DFT results

rVV10 gives a neutral Hf interstitial in HfZrTaS6 (P312) (27-atom cell) an electronic density of states near the Fermi level (within about 0.4 eV) of 0.434 states/eV per atom.